{"formula": "Hg4Se3Te", "sg": "Pmn21", "case": "Se(Te)^{0}, vs. pure elements, 32 atoms/cell", "xc": "rMS-RPBEl", "remark": "doubtful: it includes the strain energy of another functional's geometry", "formation energy E_f [eV]": 0.07}
{"formula": "Cs2NbBr2I4", "sg": "I4/mmm", "case": "neutral Br interstitial, 36-atom cell, from the pure elements", "xc": "DFT-LDA", "remark": "doubtful: it includes the strain energy of another functional's geometry", "formation energy E_f [eV]": -0.81}